compound	space group	case	theory	result
AgMg8Cd7Te16	No. 81	slab: large	RPBE	energy of chlorine adsorption with the revised Perdew–Burke–Ernzerhof (RPBE) functional -0.46 eV
Bi3Te4	R-3m	-	r²SCAN+D4	computed bandgap energy 0.00 eV